DFT results

| Compound | System | Functional | Remark | Result |
|---|---|---|---|---|
| an O vacancy in amorphous In-Ga-Zn oxide (In:Ga:Zn = 2:1:3) | mean over sites | HSE06 | a learned potential made the glass; not checked against measurements | minimum single-hop barrier for vacancy migration, q = +2 0.61 eV |
| F_i defect in amorphous In-Ga oxide, cation ratio In:Ga = 1:5 | averaged over sites | HSE06 | a learned potential made the glass; not checked against measurements; a lower hop is often missed; one hop doesn't show how mobile it is | lowest single-hop migration barrier of F, charge -1 0.91 eV |
| interstitial H in amorphous In-Ta oxide (In:Ta = 5:1) | mean over 3 sites with 1 In + 1 Ta around the hydroxyl's O | HSE06 | a learned potential made the glass; not checked against measurements | minimum single-hop proton migration barrier to another O, q = +1 0.59 eV |
| (N2)_i in amorphous In–Ga–Zn–O (In:Ga:Zn = 1:2:1) | mean over near-void sites | HISS | a learned potential made the glass; not checked against measurements; a lower hop is often missed; one hop doesn't show how mobile it is | E_mig of the lowest-barrier single jump of N2 at q = 0 2.21 eV |
| O_i defect in amorphous Ga-Zn oxide, cation ratio Ga:Zn = 1:5 | averaged over sites | DD-PBE0 | a learned potential made the glass; not checked against measurements; it may sooner change its charge at some sites; a lower hop is often missed | lowest single-hop barrier (charge -2, the spare oxide ion moves on) 0.81 eV |
| molecule of O2 occupying an interstice in an amorphous oxide of Ga and Zn in the atomic ratio 5:1 | mean over near-void sites | HSE06 | a learned potential made the glass; not checked against measurements; it may sooner change its charge at most sites; a lower hop is often missed; one hop doesn't show how mobile it is | E_mig of the lowest-barrier single jump of O2 at q = 0 1.85 eV |
| fluorine substituting for oxygen in amorphous indium gallium oxide with In:Ga = 3:1 | mean over 3 sites with 2 In + 1 Ga around the defect's anion | HSE06 | a learned potential made the glass; not checked against measurements; a lower hop is often missed; one hop doesn't show how mobile it is | lowest single-hop migration barrier of F, charge +1 1.70 eV |
| fluorine interstitial (F_i) in a-In-Ga-Zn-O with In:Ga:Zn = 1:1:4 | averaged over sites | HISS | a learned potential made the glass; not checked against measurements; a lower hop is often missed; one hop doesn't show how mobile it is | lowest single-hop migration barrier of F, charge -1 0.84 eV |
| H_i defect in amorphous Sn-Zn oxide, cation ratio Sn:Zn = 2:1 | averaged over sites | HSE06 | a learned potential made the glass; not checked against measurements | minimum single-hop proton migration barrier to another O, q = +1 0.62 eV |